Simulation summary

r2SCAN+rVV10 gives Cs₂AgRhCl₆ in P4/mmm (remark: the magnetic order is undecided) a net magnetic moment μ of 0.02 μB per atom.
r²SCAN predicts that Mg₂MnPBr₃ in Pmm2 has a net magnetic moment μ of 0.00 μB per atom.
GGA-PBE predicts that ferric niobate in F4̄3m has a net magnetic moment μ of 0.00 μB per atom.
r²SCAN predicts that ScBe₂ in P6/mmm has a net magnetic moment μ of 0.00 μB per atom.
r²SCAN predicts that NaVH₄ in P2₁/m (remark: the magnetic order is undecided) has a net magnetic moment μ of 0.33 μB per atom.
r²SCAN gives LaZnGe2 in Cmcm a net magnetic moment μ of 0.00 μB per atom.
GGA-PBEsol gives Ca₂WPN₅ in P2 a net magnetic moment μ of 0.00 μB per atom.
GGA-PBE gives BaAgP in P6₃/mmc a net magnetic moment μ of 0.00 μB per atom.
r²SCAN predicts that Eu3Pd4As4 in Pmmm (remark: the magnetic order is undecided) has a net magnetic moment μ of 0.00 μB per atom.
r²SCAN gives Be₃O(CN₂)₂ in P3̄m1 a net magnetic moment μ of 0.00 μB per atom.
r²SCAN gives CuZn2Mn3O8 in C2/m a net magnetic moment μ of 0.29 μB per atom.
GGA-PBE gives Li₃Y₃FeSb₂ in P6̄2m a net magnetic moment μ of 0.00 μB per atom.
r²SCAN predicts that MgAl3 in Pm-3m has a net magnetic moment μ of 0.00 μB per atom.
GGA-PBE predicts that sodium orthothioborate in P6̄2c has a net magnetic moment μ of 0.00 μB per atom.
r²SCAN gives Li₂Ag₂GeS₄ in Ccce a net magnetic moment μ of 0.00 μB per atom.
r2SCAN+U predicts that strontium lutetium oxide in Cmcm has a net magnetic moment μ of 0.00 μB per atom.
r²SCAN predicts that ordered LiGe₀.₅Si₀.₅ in I4̄ has a net magnetic moment μ of 0.00 μB per atom.
r2SCAN+U gives Al₂VBO₆ in Pnma a net magnetic moment μ of 0.00 μB per atom.
r²SCAN gives TlSr₂NiO₅ in P4/mmm a net magnetic moment μ of 0.00 μB per atom.
GGA-PBE gives La₃Fe₂Ta₂O₁₂ in P1 a net magnetic moment μ of 0.00 μB per atom.
r²SCAN predicts that Ca3P3N7 in C2221 has a net magnetic moment μ of 0.00 μB per atom.
BEEF-vdW gives LaLuTe₃ in Cmcm a net magnetic moment μ of 0.00 μB per atom.
GGA-PBE gives SrPtSi in P6₃/mmc a net magnetic moment μ of 0.00 μB per atom.
r²SCAN predicts that Li₂CdHfS₄ in Pmn2₁ has a net magnetic moment μ of 0.00 μB per atom.